First-principles data

[PBEsol] cubic LiNiAl2 (Fm-3m): formation energy = -0.48 eV per atom
[PBE] orthorhombic Lu3NbO7 (Cmmm): formation energy = -3.24 eV per atom
[optB86b-vdW] monoclinic ordered Sn0.25Ge0.75Te0.25Se0.75 (Pm) (remark: doubtful: it includes the strain energy of another functional's geometry): formation energy = -0.26 eV per atom
[r2SCAN] tetragonal TiNbO4 (I4_1/a): formation energy = -2.98 eV per atom
[PBEsol] hexagonal Ge3C (P6_3mc): formation energy = 0.56 eV per atom
[PBE] rhombohedral RhIrNiAl (R3m): formation energy = -0.23 eV per atom
[LDA] trigonal Cs2CuAlCl6 (P-3m1) (remark: doubtful: it includes the strain energy of another functional's geometry): formation energy = -1.73 eV per atom
[MACE-MPA-0+D3(BJ) (machine-learned potential)] Cd4SeTe3 (Pm): formation energy = -0.41 eV per atom
[MACE-MPA-0 (machine-learned potential)] tetragonal TiTaCSi (P4/mmm): formation energy = -0.09 eV per atom
[PET-OMAD-S (machine-learned potential)] Ca6AuGa (C2/m): formation energy = -0.27 eV per atom
[PBE] Ba2ZrTiO6 (Pmm2), started as Pmm2 (remark: doubtful: it includes the strain energy of another functional's geometry): formation energy = -3.17 eV per atom
[PBEsol] tetragonal Sc3Y2N5 (I4/mmm): formation energy = -1.93 eV per atom